Q: What does RPBE//rev-vdW-DF2 give for loss of one H atom from adsorbed SiH3Br to the surface, forming SiH2Br* and H*, on Si-terminated MoSi2(112) in the tetragonal phase?
A: The transition-state energy referenced to the vapour-phase reactant is 0.64 eV.